crystal & space group & case & theory & result \\
\hline
Ca₂CuRh₃O₈ & Cm, no. 8 & absolute temperature 600 K & r2SCAN & κ_L 4.5 W/(m K); κ_L (isotopically pure) 4.6 W/(m K); lattice thermal conductivity including grain-boundary scattering (100 nm grains) 3.3 W/(m K); thermal diffusivity due to phonons 1.5 mm²/s; isochoric heat capacity Cv 3.05 MJ/(m³ K); heat-capacity-weighted anharmonic phonon linewidth as a percentage of frequency 2.1 \\
ZnBeTe₂ & Cm, no. 8 & absolute temperature 300 K & r²SCAN+rVV10 & κ_L along a 14 W/(m K); lattice thermal conductivity along the b axis 18 W/(m K); c-axis lattice thermal conductivity 16 W/(m K) \\
strontium metavanadate (SrV₂O₆) & Pnma, no. 62 & absolute temperature 600 K & r2SCAN & κ_L along a 1.4 W/(m K); lattice thermal conductivity along the b axis 3.9 W/(m K); c-axis lattice thermal conductivity 1.2 W/(m K) \\
SrCaFe(PO₄)₂ & P1̄, no. 2 & absolute temperature 300 K & r²SCAN+U & κ_L along a 2.1 W/(m K); lattice thermal conductivity along the b axis 2.0 W/(m K); c-axis lattice thermal conductivity 1.9 W/(m K) \\